First-principles data

1. orthorhombic Sb2Se3 (space group Pnma), Hf on Sb's site, on the 4c site with 5 Se neighbours at a mean 2.84 Å: r2SCAN+rVV10 d_min(Hf–Se), q = +1 2.67 Å, hafnium displacement from the lattice site in the +1 charge state 0.26 Å, d_min(Hf–Se), q = -1 2.74 Å, hafnium displacement from the lattice site in the -1 charge state 0.40 Å